{"compound": "BaHg2F8", "space_group": "C2", "method": "r²SCAN", "electron density-of-states effective mass [mₑ]": 23, "effective density of states in the conduction band at room temperature [cm^-3]": 2.7e+21, "energy of the next same-spin conduction band above the lowest conduction band [eV]": 0.00, "hole effective mass [mₑ]": 29, "m_dh* [mₑ]": 15, "valence band effective density of states N_v at room temperature [cm^-3]": 1.5e+21}
{"compound": "CaMgTe2", "space_group": "R-3m", "method": "r²SCAN+rVV10", "electron density-of-states effective mass [mₑ]": 1.1, "effective density of states in the conduction band at room temperature [cm^-3]": 2.8e+19, "energy separation to the next conduction band [eV]": 0.07, "hole effective mass [mₑ]": 0.57, "m_dh* [mₑ]": 0.71, "valence band effective density of states N_v at room temperature [cm^-3]": 1.5e+19}
{"compound": "triclinic CoCuTlCl6", "space_group": "P1", "method": "r²SCAN+U+rVV10", "electron density-of-states effective mass [mₑ]": 5.9, "effective density of states in the conduction band at room temperature [cm^-3]": 3.6e+20, "energy of the next same-spin conduction band above the lowest conduction band [eV]": 0.04, "hole effective mass [mₑ]": 2.7, "m_dh* [mₑ]": 3.1, "valence band effective density of states N_v at room temperature [cm^-3]": 1.3e+20}
{"compound": "triclinic SnRb2Te2S", "space_group": "P-1", "method": "r²SCAN+rVV10", "electron density-of-states effective mass [mₑ]": 0.68, "effective density of states in the conduction band at room temperature [cm^-3]": 1.4e+19, "energy separation to the next conduction band [eV]": 0.23, "hole effective mass [mₑ]": 2.1, "m_dh* [mₑ]": 3.0, "valence band effective density of states N_v at room temperature [cm^-3]": 1.3e+20}
{"compound": "tetragonal PbSr3Cl8", "space_group": "I4/mmm", "method": "r²SCAN+rVV10", "electron density-of-states effective mass [mₑ]": 2.9, "effective density of states in the conduction band at room temperature [cm^-3]": 1.2e+20, "energy separation to the next conduction band [eV]": 0.27, "hole effective mass [mₑ]": 1.7, "m_dh* [mₑ]": 2.7, "valence band effective density of states N_v at room temperature [cm^-3]": 1.1e+20}
{"compound": "hexagonal ordered W0.5Mo0.5Te2", "space_group": "P-6m2", "method": "r²SCAN+rVV10", "electron density-of-states effective mass [mₑ]": 1.9, "effective density of states in the conduction band at room temperature [cm^-3]": 6.4e+19, "energy separation to the next conduction band [eV]": 0.15, "hole effective mass [mₑ]": 1.0, "m_dh* [mₑ]": 1.8, "valence band effective density of states N_v at room temperature [cm^-3]": 6.3e+19}
{"compound": "triclinic KIBr6", "space_group": "P1", "method": "r²SCAN+rVV10", "electron density-of-states effective mass [mₑ]": 5.0, "effective density of states in the conduction band at room temperature [cm^-3]": 2.8e+20, "energy separation to the next conduction band [eV]": 0.20, "hole effective mass [mₑ]": 1.9, "m_dh* [mₑ]": 2.4, "valence band effective density of states N_v at room temperature [cm^-3]": 9.3e+19}
{"compound": "CsMnSn2Cl8", "space_group": "P-1", "method": "r²SCAN+U+rVV10", "electron density-of-states effective mass [mₑ]": 4.4, "effective density of states in the conduction band at room temperature [cm^-3]": 2.3e+20, "energy of the next same-spin conduction band above the lowest conduction band [eV]": 2.82, "energy offset to the CBM of the other spin channel [eV]": 2.15, "hole effective mass [mₑ]": 2.6, "m_dh* [mₑ]": 3.4}